DFT results

intermetallic Ba3Sc2Bi4 [C2/m] by HSE06 → computed Eg (direct) 0.776 eV
francium rubidium bromide Fr4RbBr5 [Immm] by SCAN+rVV10 → computed Eg (direct) 4.299 eV